{"compound": "Ti at the Σ9 (221)[1-10] symmetric tilt grain boundary in fcc Rh", "system": "1.15 solute atoms per nm²", "method": "DFT-r2SCAN", "remark": "this method missed its lab check", "segregation energy at the most stable site, relative to the most stable site in bulk Rh (negative = bound) [eV]": -0.18}